Calculated properties

| compound | system | theory | remark | thermodynamic threshold (T = 0 K) [eV] |
|---|---|---|---|---|
| the gas-phase ion-pair formation e⁻ + ScEt3 → ScEt2⁺ (rearranged) + C2H5⁻ + e⁻ | - | PBE0-D3(BJ)//ωB97X-D3(BJ) | not checked against measurements | 8.42 |
| the gas-phase dissociative ionization e⁻ + VCp(OH) → V(OH) + Cp⁺ + 2 e⁻ | - | PBE0-D3(BJ)//ωB97X-D3(BJ) | not checked against measurements | 12.73 |
| the gas-phase dissociative electron attachment e⁻ + AsMe2(OiPr) → AsMe2⁻ + OiPr | - | CCSD(T)//ωB97X-D3(BJ) | not checked against measurements | 2.54 |
| gas-phase dissociative ionization e⁻ + guan → (CH3)2CHNCNCH(CH3)2 + NMe2⁺ (rearranged) + 2 e⁻ | parent molecule: the neutral radical of the N,N'-diisopropyl-2-dimethylamidoguanidinato ligand | r²SCAN-D4//ωB97X-D3(BJ) | not checked against measurements | 6.66 |
| gas-phase dissociative ionization e⁻ + SbMe2(tBu) → SbMe(tBu)⁺ + CH3 + 2 e⁻ | - | B2GP-PLYP-D3(BJ)//ωB97X-D3(BJ) | not checked against measurements | 9.64 |
| gas-phase dissociative electron attachment e⁻ + CuCp(CO) → CuCp⁻ + CO | - | CCSD(T)//ωB97X-D3(BJ) | not checked against measurements; a structure keeps a stray imaginary mode | 1.33 |
| gas-phase ion-pair formation e⁻ + HfI(NMe2)3 → HfI(NMe2)2⁻ + NMe2⁺ (rearranged) + e⁻ | - | r²SCAN-D4//ωB97X-D3(BJ) | not checked against measurements | 9.66 |
| gas-phase dissociative electron attachment e⁻ + Ti(SiMe3)(OMe)3 → Ti(OMe)3 + SiMe3⁻ | - | ωB97M-V//ωB97X-D3(BJ) | not checked against measurements | 1.06 |
| reaction Ta(SH)5(g) + e⁻ → Ta(SH)4⁺(g) + SH⁻(g) + e⁻ | - | CCSD(T)//ωB97X-D3(BJ) | not checked against measurements | 7.15 |
| gas-phase ion-pair formation e⁻ + MoCpMe2 → MoCpMe⁺ + CH3⁻ + e⁻ | - | CCSD(T)//ωB97X-D3(BJ) | not checked against measurements; a ground state's spin is unsure | 8.49 |
| the gas-phase dissociative ionization e⁻ + Cr(CO)5(CNMe) → Cr(CO)4(CNMe)⁺ + CO + 2 e⁻ | CNMe: methyl isocyanide | PBE0-D3(BJ)//ωB97X-D3(BJ) | the double hybrid and the other functionals disagree; a ground state's spin is unsure | 8.89 |
| gas-phase ion-pair formation e⁻ + AsMe2(SiMe3) → AsMe2⁻ + SiMe3⁺ + e⁻ | - | ωB97M-V//ωB97X-D3(BJ) | not checked against measurements | 8.28 |
| the gas-phase dissociative ionization e⁻ + CrO2(OH)(OtBu) → CrO2(OH) + OtBu⁺ (rearranged) + 2 e⁻ | - | r²SCAN-D4//ωB97X-D3(BJ) | not checked against measurements; the double hybrid and the other functionals disagree | 9.43 |
| gas-phase dissociative ionization of the Co(CO)(NO)–tetrahydrofuran complex to the THF radical cation, neutral Co(CO)(NO) and 2 electrons | thf: tetrahydrofuran | ωB97M-V//ωB97X-D3(BJ) | not checked against measurements; spin-contaminated | 10.25 |
| gas-phase dissociative electron attachment e⁻ + SnMe3(SMe) → SnMe2(SMe)⁻ + CH3 | - | CCSD(T)//ωB97X-D3(BJ) | not checked against measurements | 0.81 |
| gas-phase ion-pair formation e⁻ + SiH2(NMe2) → SiH2⁻ + NMe2⁺ (rearranged) + e⁻ | - | ωB97M-V//ωB97X-D3(BJ) | not checked against measurements | 7.64 |
| e + Nb(SiH3)F4 → F + Nb(SiH3)F3+ + 2e (dissociative ionization, gas phase) | - | CCSD(T)//ωB97X-D3(BJ) | not checked against measurements; a ground state's spin is unsure | 13.12 |
| gas-phase dissociative ionization e⁻ + LaH(tBu)2 → La(tBu)2⁺ + H + 2 e⁻ | - | PBE0-D3(BJ)//ωB97X-D3(BJ) | not checked against measurements | 7.30 |
| dissociative ionization of gas-phase Pt(NH2)(acac) via e⁻ + Pt(NH2)(acac) → Pt(NH2) + acac⁺ (rearranged isomer) + 2 e⁻ | acac: acetylacetonato | ωB97M-V//ωB97X-D3(BJ) | not checked against measurements | 11.79 |
| gas-phase ion-pair formation e⁻ + TeCl(OSiMe3) → TeCl⁻ + OSiMe3⁺ (rearranged) + e⁻ | - | CCSD(T)//ωB97X-D3(BJ) | not checked against measurements | 6.63 |
| gas-phase ion-pair formation e⁻ + TiH(vinyl)3 → TiH(vinyl)2⁺ + C2H3⁻ + e⁻ | - | CCSD(T)//ωB97X-D3(BJ) | not checked against measurements; some of this molecule's thresholds have a large triples correction | 9.07 |
| the gas-phase dissociative ionization e⁻ + Fe(CO)4(PMe3) → Fe(CO)4 + PMe3⁺ + 2 e⁻ | - | PBE0-D3(BJ)//ωB97X-D3(BJ) | not checked against measurements; the double hybrid and the other functionals disagree; a ground state's spin is unsure | 9.66 |
| gas-phase dissociative ionization e⁻ + Si(NH2)(NMe2)2 → Si(NMe2)2 + NH2⁺ + 2 e⁻ | - | CCSD(T)//ωB97X-D3(BJ) | not checked against measurements | 13.57 |
| gas-phase dissociative ionization e⁻ + BCl2(OSiMe3) → BCl(OSiMe3) + Cl⁺ + 2 e⁻ | - | CCSD(T)//ωB97X-D3(BJ) | not checked against measurements | 18.03 |